Within r²SCAN, B2 ruthenium monosilicide is found to have a net magnetic moment μ of 0.00 μ_B/atom.
RbCuZrS3 (Cmcm) was studied in r²SCAN, where its net magnetic moment μ equals 0.00 μ_B/atom.
CsCd2Se3 (P21) was studied in r2SCAN+rVV10, where its net magnetic moment μ equals 0.00 μ_B/atom.
LaRh2P2 (I4/mmm) was studied in r²SCAN, where its net magnetic moment μ equals 0.00 μ_B/atom.
Within PBE, WOsGe (F-43m) is found to have a net magnetic moment μ of 0.00 μ_B/atom.
Within PBE, Ca2N (calcium subnitride) (R-3m) is found to have a net magnetic moment μ of 0.00 μ_B/atom.
Within r2SCAN+rVV10, ZrPtGe (Pnma) is found to have a net magnetic moment μ of 0.00 μ_B/atom.
Li3Ni2RhO6 (C2/m) was studied in r²SCAN (remark: the magnetic order is undecided), where its net magnetic moment μ equals 0.17 μ_B/atom.
Within PBE, KAlSbCl7 (R3) is found to have a net magnetic moment μ of 0.00 μ_B/atom.
Within r²SCAN, Lu2Ni12As7 (P-6) is found to have a net magnetic moment μ of 0.00 μ_B/atom.
Within r2SCAN+D4, SiH2F2·H2O (Cc) is found to have a net magnetic moment μ of 0.00 μ_B/atom.
Within r²SCAN, Ra2SrMoO6 (Fm-3m) is found to have a net magnetic moment μ of 0.00 μ_B/atom.
Within r2SCAN+rVV10, RbInSb2 (I-42d) is found to have a net magnetic moment μ of 0.00 μ_B/atom.
Within r2SCAN+U, KCr2F6 (Fdd2) (remark: the magnetic order is undecided) is found to have a net magnetic moment μ of 0.78 μ_B/atom.
Within r²SCAN, Cu2GeTe3 (Imm2) is found to have a net magnetic moment μ of 0.00 μ_B/atom.
K2NaGaH6 (Fm-3m) was studied in r2SCANh, where its net magnetic moment μ equals 0.00 μ_B/atom.
Within r2SCANh, K2Mn2V9O17 (P1) is found to have a net magnetic moment μ of 0.23 μ_B/atom.
Within r²SCAN, LiScTiO4 (P4322) is found to have a net magnetic moment μ of 0.00 μ_B/atom.
Within r²SCAN, Fe3Co4Al (Im-3m) is found to have a net magnetic moment μ of 1.86 μ_B/atom.
Ba2NiMnO6 (R-3m) was studied in r²SCAN (remark: the magnetic order is undecided), where its net magnetic moment μ equals 0.30 μ_B/atom.
Within HSEsol, In2AlP3 (Cmc21) is found to have a net magnetic moment μ of 0.00 μ_B/atom.
KFeSe2 (C2/c) was studied in PBE, where its net magnetic moment μ equals 0.00 μ_B/atom.
Within r2SCAN+rVV10, Ta5WTe2 (P4mm) is found to have a net magnetic moment μ of 0.00 μ_B/atom.
LiNi2Si2 (P-3m1) was studied in r²SCAN, where its net magnetic moment μ equals 0.00 μ_B/atom.